Crystal & Symmetry & Case & Functional & Substitution energy E_sub [eV] \\
\hline
KCuS & Pnma, no. 62 & I substitutional on S (I_S), 1/8 substitution & r2SCAN & 1.9 \\